Computed values

compound & case & theory & d$_{min}$(O-W) [Å] & Bader charge q$_{B}$ of the O impurity [e] & grain boundary expansion relative to the clean boundary, measured along the boundary normal [Å] \\
\hline
O at the Σ3 (112)[1$\bar{1}$0] CTB in BCC W & interstitial solute, areal density 8.13 nm⁻² & r2SCAN & 2.07 & -1.32 & 0.45 \\